Compound  Symmetry  Case  Functional  Remark  Result
tetragonal SmVO4  No. 141  -  r2SCAN  -  shear modulus G 47 GPa; tensile modulus 127 GPa
alumotantite (AlTaO4)  -  native O interstitial (O_i)  r²SCAN, against HSE06's band edges  -  donor ionization energy 3.75 eV; acceptor level position above E_v 3.22 eV; distance of the deepest charge transition level from the closer band edge 1.73 eV
trirutile Bi2MgO6  -  -  HSE06 (on a learned potential's structures, which DFT didn't relax again where its forces were small, with any size correction from that potential's own relaxations, and in HSE06's lattice)  -  HSE06 hybrid-functional diffusion barrier of oxygen vacancies along the easiest route 0.85 eV
La2O2(SO4)  No. 15  -  PBEsol, at the ground state's structure  -  estimated E_C − E_5d(Ce³⁺) 0.86 eV
Nb3Te4S2  No. 12  -  vdW-DF3-opt2  -  magnetization M 0.00 μB per atom
Ag2HgGeSeS3  No. 8  -  HSE06  -  computed smallest valence-to-conduction band separation at the same k-point 1.04 eV; computed band gap including spin-orbit coupling 1.03 eV
SrHg7Zn8S16  P1  -  r²SCANh  -  magnetization M 0.00 μB per atom
YZrO3  No. 5  Ag interstitial (Ag_i)  the study of a defect (r²SCAN, against HSE06's band edges)  -  E_form (mid-gap Fermi level, growth conditions favoring the defect) 3.39 eV; interstitial formation energy at mid-gap (elemental reference) 3.33 eV
BaLaCuSe3  No. 62  neutral missing Cu atom (v_Cu), Cu-rich conditions  r2SCAN  -  E_f 0.95 eV
ordered Cd0.5Zn0.5Te  No. 122  -  r2SCAN  -  density ρ 5.64 g/cm3; E_hull (compound itself excluded from the hull) 4 meV/atom; cohesive energy of the solid 2.33 eV atom⁻¹
KCuTiTe3  Cmcm  -  r²SCAN+rVV10  -  B_0 32 GPa
Mn3Co4Ga  No. 229  -  r2SCAN  -  density ρ 8.53 g/cm3; E_hull (compound itself excluded from the hull) 52 meV/atom; cohesive energy of the solid 4.07 eV atom⁻¹; total density of states (TDOS) at E_F 0.57 per eV per atom
Co3O2F4  No. 14  start: HSE06  DFT (HSE06)  -  bandgap of the HSE06 calculation used as input to G0W0 2.28 eV
(101)-oriented Zr6Nb6C11 surface  No. 12  -  r2SCAN  -  E_surf 1.72 J/m2
Nd2GeO5  No. 14  -  HSE06  4f levels left out  computed bandgap energy 5.69 eV
CuBS2  No. 122  -  r²SCAN+rVV10  -  formation enthalpy -0.46 eV atom⁻¹